Simulation summary

According to r2SCAN+D3(BJ), Zr substituting for Mg in wurtzite MgSe (space group P63mc) (1 in 36) has a net spin magnetic moment per cell of 2 μ_B and a largest atomic spin magnetic moment of 1.209 μ_B.
According to PBEsol, La-site Sr (Sr_La) in Al₃LaO₆ (space group C2/c) (1 out of 4) has a net spin magnetic moment per cell of 0.997 μ_B and a largest atomic spin magnetic moment of 0.260 μ_B.
At the r2SCAN+rVV10 level, Sb substituting for Te (site 2 of 4) in Hg2ZnSTe2 (space group Cm) (1 in 12) (remark: doubtful) shows a net spin magnetic moment per cell of 0.250 μ_B and a largest atomic spin magnetic moment of 0.047 μ_B.
According to PBEsol, Ge-site Bi (Bi_Ge) in Ga₂Ge₂O₇ (space group P2₁/c) (1 out of 8) has a net spin magnetic moment per cell of 1 μ_B and a largest atomic spin magnetic moment of 0.226 μ_B.